First-principles data

We ran rev-vdW-DF2 with spin-orbit coupling on a 5-layer stack of InSe in AbbA BccB CaaC BccB CaaC stacking (site letters run upward through the stack, cations lowercase and anions uppercase) (remark: not checked against measurements) and found that its V_2 − V_1 (mean electrostatic potential at each layer's atoms, layers numbered from the bottom) is 13.0 mV, its V_3 − V_2 (mean electrostatic potential at each layer's atoms, layers numbered from the bottom) is -5.6 mV, its V_4 − V_3 (mean electrostatic potential at each layer's atoms, layers numbered from the bottom) is 11.2 mV and its V_5 − V_4 (mean electrostatic potential at each layer's atoms, layers numbered from the bottom) is -31.6 mV.